DFT results

When tetragonal Au4Sn2GeBi (I4/mmm, No. 139) is calculated with r2SCAN, the number of electrons in occupied 6p states per Bi atom is 3.2 and the Bi 6p-band center vs. E_F (occupied states) is -3.32 eV.
When orthorhombic CsZnAlF6 (Imma, No. 74) is calculated with r2SCAN, the number of electrons in occupied 5p states per Cs atom is 5.9, the centroid of the occupied Cs 5p PDOS (E_VBM = 0) is -5.56 eV, the number of electrons in occupied 3d states per Zn atom is 10, the centroid of the occupied Zn 3d PDOS (E_VBM = 0) is -2.85 eV, the number of electrons in occupied 3p states per Al atom is 0.5 and the centroid of the occupied Al 3p PDOS (E_VBM = 0) is -4.74 eV.
We ran r2SCAN on trigonal Hg3HfSe2F6 (P-3m1, No. 164) and found that its number of electrons in occupied 2p states per F atom is 5.6 and its centroid of the occupied F 2p PDOS (E_VBM = 0) is -2.41 eV.
When Ba2NiPt6Si (R-3m) is calculated with r2SCAN, the number of electrons in occupied 3p states per Si atom is 2.9 and the Si 3p-band center vs. E_F (occupied states) is -4.13 eV.
We ran r2SCAN on tetragonal Y2MnPt9 (P4/mmm, No. 123) and found that its number of electrons in occupied 4d states per Y atom is 2.2, its Y 4d-band center vs. E_F (occupied states) is -3.41 eV, its number of electrons in occupied 3d states per Mn atom is 5.4, its Mn 3d-band center vs. E_F (occupied states) is -2.83 eV, its number of electrons in occupied 5d states per Pt atom is 9.0 and its Pt 5d-band center vs. E_F (occupied states) is -3.15 eV.
We ran r2SCAN on tetragonal HfZrCuZn (P4mm, No. 99) and found that its number of electrons in occupied 3d states per Zn atom is 9.9 and its Zn 3d-band center vs. E_F (occupied states) is -7.27 eV.
When hexagonal Zr6WGa2 (P-62m, No. 189) is calculated with r2SCAN, the number of electrons in occupied 4p states per Ga atom is 2.5 and the Ga 4p-band center vs. E_F (occupied states) is -1.86 eV.
When PbVOF5 (Pbcm) is calculated with r2SCAN, the number of electrons in occupied 2p states per O atom is 4.4, the centroid of the occupied O 2p PDOS (E_VBM = 0) is -2.22 eV, the number of electrons in occupied 2p states per F atom is 5.5 and the centroid of the occupied F 2p PDOS (E_VBM = 0) is -3.03 eV.
We ran r2SCAN on rhombohedral Li16Nb2ON8 (R-3, No. 148) and found that its number of electrons in occupied 4d states per Nb atom is 3.2, its centroid of the occupied Nb 4d PDOS (E_VBM = 0) is -2.31 eV, its number of electrons in occupied 2p states per O atom is 5.5, its centroid of the occupied O 2p PDOS (E_VBM = 0) is -2.31 eV, its number of electrons in occupied 2p states per N atom is 4.6 and its centroid of the occupied N 2p PDOS (E_VBM = 0) is -1.27 eV.
We ran r2SCAN on La3Cu4Si4 (Immm) and found that its number of electrons in occupied 5d states per La atom is 2.4, its La 5d-band center vs. E_F (occupied states) is -2.54 eV, its number of electrons in occupied 4f states per La atom is 0.2, its La 4f-band center vs. E_F (occupied states) is -1.75 eV, its number of electrons in occupied 3d states per Cu atom is 9.7 and its Cu 3d-band center vs. E_F (occupied states) is -2.95 eV.
We ran r2SCAN+U+rVV10 on rhombohedral VF3·3H2O (R3m, No. 160) and found that its number of electrons in occupied 2p states per F atom is 5.6 and its centroid of the occupied F 2p PDOS (E_VBM = 0) is -4.27 eV.
We ran r2SCAN on tetragonal Sr2Au4SnSi3 (P-4m2, No. 115) and found that its number of electrons in occupied 5d states per Au atom is 9.6, its Au 5d-band center vs. E_F (occupied states) is -5.33 eV, its number of electrons in occupied 5s states per Sn atom is 1.6, its Sn 5s-band center vs. E_F (occupied states) is -7.47 eV, its number of electrons in occupied 5p states per Sn atom is 2.9 and its Sn 5p-band center vs. E_F (occupied states) is -3.50 eV.
We ran r2SCAN on C15 TiFe2 (Fd-3m, No. 227) and found that its number of electrons in occupied 3d states per Ti atom is 2.9, its Ti 3d-band center vs. E_F (occupied states) is -2.09 eV, its number of electrons in occupied 3d states per Fe atom is 6.8 and its Fe 3d-band center vs. E_F (occupied states) is -2.71 eV.
When orthorhombic YNi4In (Cmmm, No. 65) is calculated with r2SCAN, the number of electrons in occupied 4d states per Y atom is 2.2, the Y 4d-band center vs. E_F (occupied states) is -2.65 eV, the number of electrons in occupied 3d states per Ni atom is 8.9, the Ni 3d-band center vs. E_F (occupied states) is -1.81 eV, the number of electrons in occupied 5s states per In atom is 1.2 and the In 5s-band center vs. E_F (occupied states) is -6.76 eV.
We ran r2SCAN on monoclinic Ni8Ga2Sb (C2/m, No. 12) and found that its number of electrons in occupied 5s states per Sb atom is 1.6, its Sb 5s-band center vs. E_F (occupied states) is -11.09 eV, its number of electrons in occupied 5p states per Sb atom is 3.6 and its Sb 5p-band center vs. E_F (occupied states) is -5.29 eV.
We ran r2SCAN+rVV10 on Rb2K2HgP2 (R-3m) and found that its number of electrons in occupied 3p states per P atom is 4.6 and its centroid of the occupied P 3p PDOS (E_VBM = 0) is -0.93 eV.
We ran r2SCAN on orthorhombic LaIr5Si2 (Immm, No. 71) and found that its number of electrons in occupied 3p states per Si atom is 2.7 and its Si 3p-band center vs. E_F (occupied states) is -4.81 eV.
When rhombohedral V3Cr3As2 (R32, No. 155) is calculated with r2SCAN, the number of electrons in occupied 3d states per V atom is 4.1, the V 3d-band center vs. E_F (occupied states) is -2.25 eV, the number of electrons in occupied 3d states per Cr atom is 5.4, the Cr 3d-band center vs. E_F (occupied states) is -2.23 eV, the number of electrons in occupied 4s states per As atom is 1.4 and the As 4s-band center vs. E_F (occupied states) is -13.15 eV.
When Sc2MgHf (R-3m) is calculated with r2SCAN, the number of electrons in occupied 3d states per Sc atom is 1.9, the Sc 3d-band center vs. E_F (occupied states) is -1.07 eV, the number of electrons in occupied 5d states per Hf atom is 3.1 and the Hf 5d-band center vs. E_F (occupied states) is -1.32 eV.
We ran r2SCAN+rVV10 on triclinic C8H18O12U (P-1, No. 2) and found that its number of electrons in occupied 2p states per C atom is 2.5, its centroid of the occupied C 2p PDOS (E_VBM = 0) is -4.09 eV, its number of electrons in occupied 2p states per O atom is 4.6 and its centroid of the occupied O 2p PDOS (E_VBM = 0) is -2.84 eV.
When orthorhombic CaPtIn2 (Cmcm, No. 63) is calculated with r2SCAN, the number of electrons in occupied 5d states per Pt atom is 9.1, the Pt 5d-band center vs. E_F (occupied states) is -3.33 eV, the number of electrons in occupied 5s states per In atom is 1.2, the In 5s-band center vs. E_F (occupied states) is -5.81 eV, the number of electrons in occupied 5p states per In atom is 2.4 and the In 5p-band center vs. E_F (occupied states) is -2.93 eV.
When CaNi2Cu3 (P6/mmm) is calculated with r2SCAN, the number of electrons in occupied 3d states per Ni atom is 9.1, the Ni 3d-band center vs. E_F (occupied states) is -1.23 eV, the number of electrons in occupied 3d states per Cu atom is 9.8 and the Cu 3d-band center vs. E_F (occupied states) is -3.02 eV.
We ran r2SCAN on orthorhombic TlSc2PuO8 (Cmmm, No. 65) and found that its number of electrons in occupied 6d states per Pu atom is 1.6, its centroid of the occupied Pu 6d PDOS (E_VBM = 0) is -3.71 eV, its number of electrons in occupied 5f states per Pu atom is 4.7, its centroid of the occupied Pu 5f PDOS (E_VBM = 0) is -2.03 eV, its number of electrons in occupied 2p states per O atom is 4.7 and its centroid of the occupied O 2p PDOS (E_VBM = 0) is -2.24 eV.
We ran r2SCAN on SrPd2InGa2 (P-3m1) and found that its number of electrons in occupied 4s states per Ga atom is 1.3, its Ga 4s-band center vs. E_F (occupied states) is -6.15 eV, its number of electrons in occupied 4p states per Ga atom is 2.3 and its Ga 4p-band center vs. E_F (occupied states) is -2.62 eV.
When TiCuSi (P-62m) is calculated with r2SCAN, the number of electrons in occupied 3d states per Ti atom is 3.0, the Ti 3d-band center vs. E_F (occupied states) is -1.96 eV, the number of electrons in occupied 3d states per Cu atom is 9.7, the Cu 3d-band center vs. E_F (occupied states) is -4.11 eV, the number of electrons in occupied 3p states per Si atom is 3.4 and the Si 3p-band center vs. E_F (occupied states) is -3.70 eV.
When tetragonal YPdAg (I4mm, No. 107) is calculated with r2SCAN, the number of electrons in occupied 4d states per Y atom is 2.1, the Y 4d-band center vs. E_F (occupied states) is -2.19 eV, the number of electrons in occupied 4d states per Pd atom is 9.4, the Pd 4d-band center vs. E_F (occupied states) is -2.73 eV, the number of electrons in occupied 4d states per Ag atom is 9.8 and the Ag 4d-band center vs. E_F (occupied states) is -5.10 eV.
When La2PdSn6 (Amm2) is calculated with r2SCAN, the number of electrons in occupied 5s states per Sn atom is 1.4, the Sn 5s-band center vs. E_F (occupied states) is -7.32 eV, the number of electrons in occupied 5p states per Sn atom is 2.6 and the Sn 5p-band center vs. E_F (occupied states) is -2.62 eV.
When triclinic Na3LiTeO5 (P-1, No. 2) is calculated with r2SCAN, the number of electrons in occupied 5s states per Te atom is 0.7, the centroid of the occupied Te 5s PDOS (E_VBM = 0) is -8.74 eV, the number of electrons in occupied 5p states per Te atom is 1.3, the centroid of the occupied Te 5p PDOS (E_VBM = 0) is -4.67 eV, the number of electrons in occupied 2p states per O atom is 5.2 and the centroid of the occupied O 2p PDOS (E_VBM = 0) is -1.72 eV.
We ran r2SCAN+rVV10 on triclinic C10H2F4O2S (P-1, No. 2) and found that its number of electrons in occupied 2p states per C atom is 2.3, its centroid of the occupied C 2p PDOS (E_VBM = 0) is -5.77 eV, its number of electrons in occupied 1s states per H atom is 0.6, its centroid of the occupied H 1s PDOS (E_VBM = 0) is -6.99 eV, its number of electrons in occupied 2p states per O atom is 4.1 and its centroid of the occupied O 2p PDOS (E_VBM = 0) is -6.05 eV.
When orthorhombic HfZrAl2 (Amm2, No. 38) is calculated with r2SCAN, the number of electrons in occupied 5d states per Hf atom is 3.1, the Hf 5d-band center vs. E_F (occupied states) is -1.59 eV, the number of electrons in occupied 4d states per Zr atom is 3.1, the Zr 4d-band center vs. E_F (occupied states) is -1.51 eV, the number of electrons in occupied 3p states per Al atom is 2.3 and the Al 3p-band center vs. E_F (occupied states) is -2.66 eV.
When monoclinic IrSbTe (P2_1/c, No. 14) is calculated with r2SCAN, the number of electrons in occupied 5s states per Te atom is 1.8, the centroid of the occupied Te 5s PDOS (E_VBM = 0) is -12.47 eV, the number of electrons in occupied 5p states per Te atom is 4.1 and the centroid of the occupied Te 5p PDOS (E_VBM = 0) is -4.27 eV.
We ran r2SCAN on tetragonal Zr2Pd9Bi (P4/mmm, No. 123) and found that its number of electrons in occupied 4d states per Zr atom is 2.7, its Zr 4d-band center vs. E_F (occupied states) is -3.52 eV, its number of electrons in occupied 4d states per Pd atom is 9.3, its Pd 4d-band center vs. E_F (occupied states) is -3.37 eV, its number of electrons in occupied 6s states per Bi atom is 1.7 and its Bi 6s-band center vs. E_F (occupied states) is -11.50 eV.